Simulation summary

low-density amorphous structure of InGaZnO₄ at 4.75 grams per cubic centimetre, H that isn't a hydroxyl's at an O vacancy holding two H (charge +1; with one electron trapped on metals) by HSE06 on r2SCAN geometries (remark: not checked against measurements; a learned potential made the glass; such forms are almost never the stable ones; some sites aren't minima in HSE06) → mean ¹H A_iso over 4 sites 82 MHz, lowest ¹H Fermi contact hyperfine coupling among 4 sites 3 MHz, maximum isotropic ¹H hyperfine coupling constant over 4 sites 263 MHz, 1σ scatter of the ¹H Fermi contact coupling over 4 sites 124 MHz